r2SCANh predicts that tetragonal CsNaCdS2 (I-4m2, no. 119) has a computed band gap of 2.8 eV.
BLYP gives rhombohedral potassium niobate (uniaxial strain ε = +1.5% along [11-20]) a strain energy of 0.115 meV per atom and a uniaxial stress σ (positive in tension) of 0.653 GPa.
HSE gives rhombohedral SrNi2Al (R-3m, no. 166) a computed band gap of 0.0 eV.
GGA-PBEsol predicts that trigonal MgCd2Zn3Se6 (P3m1, no. 156) has a conduction-band effective mass of 0.09 m0.
HSE predicts that tetragonal BaMgTe2 (P4/mmm, no. 123) has a computed band gap of 0.4 eV.
HSE predicts that tetragonal IrNiSi4 (P4/mmm, no. 123) (remark: without LO-TO splitting) has an ω_max(Γ) of 436 cm^-1.
rVV10 gives rhombohedral ZnSb2S (R3m, no. 160) (remark: doubtful: the gap is so narrow that the bands may be inverted) a harmonic average of the effective mass of holes over crystal directions of 0.091 m0.
GGA-PBEsol predicts that rhombohedral CuSn2Sb (R-3m, no. 166) (remark: without LO-TO splitting) has an ω_max(Γ) of 159 cm^-1.